formula & symmetry & case & method & remark & result \\
\hline
NbRh & P21/m & (010) surface, 13.6 Å film & optPBE-vdW & - & density of states within about 0.2 eV of the Fermi level 0.981 states/eV per atom \\
tetragonal CoFeLaB$_{2}$ & No. 119 & (100) facet, 7.3 Å slab & r2SCAN+rVV10 & - & density of states within about 0.2 eV of the Fermi level 0.558 states/eV per atom \\
tetragonal IrMg$_{2}$Si$_{2}$ & No. 127 & (100) facet, 9.3 Å slab & r2SCAN+SOC & - & density of states within about 0.2 eV of the Fermi level 0.387 states/eV per atom \\
orthorhombic NiPdCo$_{3}$ & No. 63 & (001) facet, 8.1 Å slab & r²SCAN & - & density of states within about 0.2 eV of the Fermi level 0.840 states/eV per atom; spin polarisation near the Fermi level -66.08 %; largest spin moment on one atom 2.134 μB \\
rhombohedral Zn$_{2}$Pt$_{3}$Ti$_{2}$ & No. 166 & (0001) facet, 13.2 Å slab & optPBE-vdW & - & density of states within about 0.2 eV of the Fermi level 0.505 states/eV per atom \\
tetragonal Au$_{8}$Ir & No. 139 & (110) facet, 12.2 Å slab & GGA-PBEsol & - & density of states within about 0.2 eV of the Fermi level 0.520 states/eV per atom \\
HfS$_3$SeTa & Pm & isolated sheet, 3-layer-thick film & HSE06+D3(BJ) & - & density of states within about 0.2 eV of the Fermi level 0.311 states/eV per atom \\
tetragonal Sc$_{2}$La$_{2}$Sb$_{2}$P & No. 139 & (100) facet, 12.0 Å slab & GGA-PBEsol & - & density of states within about 0.2 eV of the Fermi level 1.057 states/eV per atom \\
tetragonal Fe$_{2}$YGeP & No. 107 & (100) facet, 7.7 Å slab & SOGGA & doubtful & density of states within about 0.2 eV of the Fermi level 0.779 states/eV per atom; spin polarisation near the Fermi level 0.69 %; largest spin moment on one atom 1.636 μB \\
tetragonal CoRu$_{2}$Sc$_{3}$ & No. 123 & - & GGA-PBEsol & - & density of states within about 0.2 eV of the Fermi level 0.728 states/eV per atom; shear modulus (Hill average) 63.39 GPa; Young's modulus (Hill average) 166.3 GPa; elastic constant C11 263.6 GPa; elastic constant C12 87.26 GPa; elastic constant C13 91.97 GPa \\
tetragonal NiNdSb$_{2}$ & No. 129 & (100) facet, 4.3 Å slab & PBEsol+SOC & - & density of states within about 0.2 eV of the Fermi level 1.408 states/eV per atom; largest spin moment on one atom 3.100 μB \\
orthorhombic Nb$_{2}$WRuO$_{8}$ (010) & Cmmm & 10.3 Å film & r²SCAN & - & density of states within about 0.2 eV of the Fermi level 0.510 states/eV per atom \\
Al$_{2}$Ir$_{6}$B & - & (111) slab, with a thickness of about 9 Å, orientation given in the ordered crystal's own axes & MS-PBEl & - & density of states within about 0.2 eV of the Fermi level 0.895 states/eV per atom \\
rhombohedral In$_{3}$Mg$_{2}$ & No. 166 & (10$\bar{1}$1) facet, 11.5 Å slab & EV93 & - & density of states within about 0.2 eV of the Fermi level 0.428 states/eV per atom \\
Ba3Mg2 & P4/mmm & (110) surface, 12.1 Å film & GGA-PBEsol & - & density of states within about 0.2 eV of the Fermi level 1.263 states/eV per atom \\
tetragonal SnBa$_{4}$P & No. 123 & (101) facet, 4.6 Å slab & r²SCAN & - & density of states within about 0.2 eV of the Fermi level 1.041 states/eV per atom \\
GaNi$_{2}$P & - & (010) slab, with a thickness of about 8 Å, orientation given in the ordered crystal's own axes & OFR2 & - & density of states within about 0.2 eV of the Fermi level 0.558 states/eV per atom \\
Pt3Ag2 & R-3m & (10-11) surface, 9.6 Å film & r²SCAN & - & density of states within about 0.2 eV of the Fermi level 0.908 states/eV per atom \\
tetragonal InNb$_{5}$ & No. 123 & - & optB88-vdW & - & density of states within about 0.2 eV of the Fermi level 0.784 states/eV per atom \\
cubic MoLuRa$_{2}$O$_{6}$ & No. 225 & (110) facet, 8.9 Å slab & GGA-PBEsol & - & density of states within about 0.2 eV of the Fermi level 0.493 states/eV per atom \\
Ga2Al & P4/mmm & (001) surface, 18.4 Å film & GAM & - & density of states within about 0.2 eV of the Fermi level 0.390 states/eV per atom \\
FeCoNi2 & P-3m1 & - & HSE & - & density of states within about 0.2 eV of the Fermi level 0.485 states/eV per atom; spin polarisation near the Fermi level -57.57 % \\
Co$_{3}$Fe$_{2}$ & - & (0001) slab, film thickness ~8 Å, {111}-oriented with respect to the parent cubic axes, Ni in place of the outermost Co & LDA & - & density of states within about 0.2 eV of the Fermi level 0.999 states/eV per atom; spin polarisation near the Fermi level -74.64 %; largest spin moment on one atom 2.699 μB \\
tetragonal La$_{5}$PSb$_{4}$ & No. 139 & - & vdW-DF2 & - & density of states within about 0.2 eV of the Fermi level 0.091 states/eV per atom \\
rhombohedral ZnAg$_{2}$Sr & No. 166 & (11$\bar{2}$0) facet, 9.1 Å slab & WC & - & density of states within about 0.2 eV of the Fermi level 0.385 states/eV per atom \\
cubic In$_{2}$La$_{6}$N & No. 225 & (111) facet, 17.5 Å slab & mBEEF & - & density of states within about 0.2 eV of the Fermi level 0.944 states/eV per atom \\
Mg4Pt2InAl & P-6m2 & (11-20) surface, 11.2 Å film & GGA-PBEsol & - & density of states within about 0.2 eV of the Fermi level 0.520 states/eV per atom \\
tetragonal Al$_{3}$ZnY$_{4}$ & No. 123 & (110) facet, 12.4 Å slab & HSEsol & - & density of states within about 0.2 eV of the Fermi level 0.448 states/eV per atom \\
orthorhombic ScGeSe$_{3}$ & No. 36 & - & r2SCAN+rVV10 & - & density of states within about 0.2 eV of the Fermi level 0.233 states/eV per atom \\
orthorhombic CrMo$_{3}$C$_{4}$ & No. 44 & (100) facet, 7.1 Å slab & HLE17 & - & density of states within about 0.2 eV of the Fermi level 0.497 states/eV per atom \\
monoclinic Co$_{7}$V$_{3}$ & No. 12 & - & r²SCAN & - & density of states within about 0.2 eV of the Fermi level 0.850 states/eV per atom \\
RbO$_{2}$ & - & (100) slab, thickness ~10 Å, Ba replacing the outermost Rb atoms & PBEsol+D3(BJ) & - & density of states within about 0.2 eV of the Fermi level 1.778 states/eV per atom \\